First-principles data

bcc Ba
functional: WC
bulk modulus: 9 GPa
lab value: bulk modulus 10.3 GPa (bcc)

MgLi2SiS4 [Pmn21]
functional: PET-OMat-S (machine-learned potential)
bulk modulus: 41 GPa

B2 AlRu [Pm-3m], with the lattice vectors of TiRu
functional: DFT-PBEsol
bulk modulus: 162 GPa
lab value: unstrained AlRu (Pm-3m): bulk modulus 208 GPa

BaAl2ZrO6 [P4/mmm]
functional: DFT-PBEsol
bulk modulus: 201 GPa

ordered In0.75Ga0.25Se [P3m1]
functional: PET-OMat-S+D3(BJ) (machine-learned potential)
bulk modulus: 28 GPa

InAl5 [P2/m]
functional: MACE-MPA-0 (machine-learned potential)
bulk modulus: 65 GPa

AgCuAl [P3m1]
functional: DFT-PBEsol
bulk modulus: 121 GPa

SrTiO3 [P4mm]
functional: rigid-ion Morse (force field)
remark: doubtful
bulk modulus: 169 GPa
lab value: SrTiO3 (Pm-3m): bulk modulus 176 GPa (298 K, isothermal)